LaY2Ti4N8 (I4/mmm, #139) by DFT (r2SCAN) -> mass per unit volume 5.20 g cm⁻³, energy relative to competing phases 139 meV atom⁻¹, cohesive energy 6.30 eV/atom, density of states at the Fermi energy 0.12 per eV per atom
CrCoIrPdPtZn3 (P-4m2, #115) by DFT (r2SCAN) -> mass per unit volume 12.28 g cm⁻³, energy relative to competing phases 84 meV atom⁻¹, cohesive energy 4.01 eV/atom, density of states at the Fermi energy 0.35 per eV per atom